{"formula": "Li2SnN2", "sg": "P-3m1", "xc": "HSE", "energy of formation [eV/atom]": -0.26}
{"formula": "monoclinic Sc6SbS5", "sg": "C2/m, no. 12", "xc": "r²SCAN", "energy of formation [eV/atom]": -1.89}
{"formula": "tetragonal LaAsO4", "sg": "I41/a, no. 88", "xc": "r2SCANh", "energy of formation [eV/atom]": -2.63, "experimental value": "LaAsO4 (P21/c): formation enthalpy -1556.9 kJ/mol, or -2.6894 eV/atom (298 K)"}
{"formula": "Nb2CdC", "sg": "P63/mmc", "xc": "r²SCAN", "energy of formation [eV/atom]": -0.40}
{"formula": "monoclinic CuFeV4O12", "sg": "C2, no. 5", "xc": "r2SCAN+U", "energy of formation [eV/atom]": -2.08}
{"formula": "monoclinic Cu2SiS3", "xc": "HSE", "energy of formation [eV/atom]": -0.58}
{"formula": "orthorhombic SrSnO2", "sg": "Pmmn, no. 59", "xc": "r2SCAN+rVV10", "energy of formation [eV/atom]": -2.19}
{"formula": "tetragonal CaLa2Se4", "sg": "I-42d, no. 122", "xc": "r2SCAN+rVV10", "energy of formation [eV/atom]": -2.35}
{"formula": "orthorhombic PtGe2", "sg": "Pnnm, no. 58", "xc": "r²SCAN", "energy of formation [eV/atom]": -0.33}
{"formula": "PdV2O6", "sg": "C2/c", "xc": "r2SCAN+U", "energy of formation [eV/atom]": -1.91}
{"formula": "In6WO12", "sg": "R-3", "xc": "r²SCAN", "energy of formation [eV/atom]": -1.95}
{"formula": "trigonal Pb3Zn3WO6(PO4)2", "sg": "P321, no. 150", "xc": "r2SCANh", "energy of formation [eV/atom]": -2.02}
{"formula": "layered perovskite NaLaTiO4", "xc": "r²SCAN", "energy of formation [eV/atom]": -3.24}
{"formula": "BiAlTeO6", "sg": "P312", "xc": "r²SCAN", "energy of formation [eV/atom]": -1.83}
{"formula": "orthorhombic V4W3Al", "sg": "Pmmm, no. 47", "xc": "r²SCAN", "energy of formation [eV/atom]": -0.13}
{"formula": "Cs6KPt", "sg": "C2/c", "xc": "r²SCAN", "energy of formation [eV/atom]": -0.04}
{"formula": "RbPb2Sn2", "sg": "I4/mmm", "xc": "r2SCAN+rVV10", "energy of formation [eV/atom]": -0.15}
{"formula": "orthorhombic Hg(OH)F", "sg": "P212121, no. 19", "xc": "HSE", "energy of formation [eV/atom]": -1.09}
{"formula": "triclinic Te2Se3Br", "sg": "P-1, no. 2", "xc": "r2SCAN+rVV10", "energy of formation [eV/atom]": -0.06}
{"formula": "monoclinic Ni3Mo2O8(TeO3)", "sg": "C2/m, no. 12", "xc": "r2SCAN+U", "energy of formation [eV/atom]": -1.60}
{"formula": "rhombohedral AuScS2", "sg": "R-3m, no. 166", "xc": "r2SCAN+rVV10", "energy of formation [eV/atom]": -1.37}
{"formula": "rucklidgeite (PbBi2Te4)", "sg": "R-3m, no. 166", "xc": "vdW-DF-cx", "energy of formation [eV/atom]": -0.27, "experimental value": "formation enthalpy -150 kJ/mol"}
{"formula": "rhombohedral Ba3La4O9", "sg": "R3, no. 146", "xc": "PBE0", "energy of formation [eV/atom]": -3.16}
{"formula": "rhombohedral Li4Sn", "sg": "R-3m, no. 166", "xc": "r²SCAN", "energy of formation [eV/atom]": -0.38}
{"formula": "monoclinic CuFeO3", "sg": "P2/m, no. 10", "xc": "r2SCAN+U", "energy of formation [eV/atom]": -1.10}
{"formula": "TbBS3", "sg": "Pna21", "xc": "r²SCAN", "energy of formation [eV/atom]": -1.44}
{"formula": "spinel MnGa2O4", "xc": "r²SCAN", "energy of formation [eV/atom]": -2.07}
{"formula": "CrPt6Al", "sg": "P4/mmm", "xc": "r²SCAN", "energy of formation [eV/atom]": -0.52}
{"formula": "tetragonal Ga2BiAs", "sg": "I-42d, no. 122", "xc": "r2SCAN+rVV10", "energy of formation [eV/atom]": -0.19}
{"formula": "HfAs", "sg": "P63/mmc", "xc": "r2SCAN+rVV10", "energy of formation [eV/atom]": -1.15}
{"formula": "orthorhombic Zr3Co3Tl", "sg": "Cmcm, no. 63", "xc": "GGA-PBEsol", "energy of formation [eV/atom]": -0.24}
{"formula": "monoclinic Ba2GeP2", "sg": "P21/c, no. 14", "xc": "HSE06+D3", "energy of formation [eV/atom]": -1.05}